First-principles data

interstitial O at the metastable form of the coincidence interface of C54 TiSi2(001) with N-terminated TiN(111), most stable interstitial site, one solute atom per 1.38 nm², matched at 7:19 surface cells, rotated by 4.2°, TiN strained by -3.1% and -3.6%, with a the shortest axis and c the longest / r²SCAN (remark: not checked against measurements; an idealized interface, with no sites tried inside the TiN; the clean interface may be only metastable) / segregation energy relative to an interstitial site in bulk TiSi2 (negative = favourable) -2.66 eV
interstitial B at the (113) twin grain boundary in C54-phase TiSi2, one solute atom per 0.72 nm², Miller indices for the setting with short a, intermediate b and long c / RPBE (remark: not checked against measurements) / most negative segregation energy from an interstitial site in bulk TiSi2 (negative if segregation is favoured) -0.72 eV
interstitial N at the coincidence interface of C54 TiSi2(001) with Ta-terminated WC-type TaN(0001), 1 solute per 1.38 nm², 7:19 surface-cell coincidence, twist 4.2°, TaN strain -1.2% and -1.8%, axes set so that a < b < c / r²SCAN (remark: not checked against measurements; an idealized interface, with no sites tried inside the TaN; the host has moments that may be an artifact) / most negative segregation energy from an interstitial site in bulk TiSi2 (negative if segregation is favoured) -2.27 eV
interstitial F at the coincidence interface of C54 TiSi2(001) with Ru(0001), one solute per 0.79 nm² of interface, 1:3 commensurate surface cells, twist angle 29.9°, in-plane strains of 2% and 1.4% in Ru, axes chosen so that a < b < c / GGA-PBEsol (remark: not checked against measurements; an idealized interface, with no sites tried inside the Ru) / most negative segregation energy from an interstitial site in bulk TiSi2 (negative if segregation is favoured) -0.48 eV
interstitial H at the coincidence interface of C54 TiSi2(001) with two sheets of graphene, one solute atom per 0.59 nm², matched at 1:4 surface cells, rotated by 0.1°, graphene strained by -2.8% and -3.4%, with a the shortest axis and c the longest / r²SCAN+rVV10 (remark: not checked against measurements; an idealized interface, with no sites tried inside the graphene) / most negative segregation energy from an interstitial site in bulk TiSi2 (negative if segregation is favoured) -0.75 eV
interstitial B at the coincidence interface of C54 TiSi2(001) with Si-terminated 3C-SiC(111), 1 solute per 0.59 nm², 3:7 surface-cell coincidence, twist 10.7°, SiC strain 1.6% and 1%, axes set so that a < b < c / GGA-PBEsol (remark: not checked against measurements; an idealized interface, with no sites tried inside the SiC) / most negative segregation energy from an interstitial site in bulk TiSi2 (negative if segregation is favoured) -0.32 eV
interstitial C at the coherent interface of C54 TiSi2(001) with O-terminated α-quartz SiO2(0001), 1 solute per 0.59 nm², 1:1 surface-cell coincidence, twist 0.1°, SiO2 strain -2.9% and -3.4%, axes set so that a < b < c / r²SCAN (remark: not checked against measurements; an idealized interface, with no sites tried inside the SiO2) / most negative segregation energy from an interstitial site in bulk TiSi2 (negative if segregation is favoured) -1.94 eV